Simulation summary

formula  symmetry  method  net moment [μB per atom]
orthorhombic Na2PtH3  No. 71  r2SCAN  0.00
Ge2SeBr2  Pmn21  r2SCAN+rVV10  0.00